We ran r2SCAN meta-GGA on Zr2Zn2Al (I4/mmm, No. 139) (partner: Ru(0001)) and found that its W_adh with Ru(0001) (DFT, r²SCAN) is 2.92 J/m^2, its ratio of work of adhesion to work of cohesion for the interface with Ru(0001) (DFT-r2SCAN) is 0.519 and its interfacial energy with Ru(0001) (r2SCAN) is 1.25 J/m^2.
When Ti6AlGe (P-6m2) is calculated with r2SCAN meta-GGA, the W_adh with Ru(0001) (DFT, r²SCAN) is 5.03 J/m^2 and the ratio of work of adhesion to work of cohesion for the interface with Ru(0001) (DFT-r2SCAN) is 0.893.
We ran r2SCAN meta-GGA on Nb3B4 (Immm) and found that its W_adh with Ru(0001) (DFT, r²SCAN) is 4.36 J/m^2 and its ratio of work of adhesion to work of cohesion for the interface with Ru(0001) (DFT-r2SCAN) is 0.774.
We ran r2SCAN meta-GGA on Ho5Ni2Sb (I4/mcm, No. 140) and found that its W_adh with Ru(0001) (DFT, r²SCAN) is 2.92 J/m^2.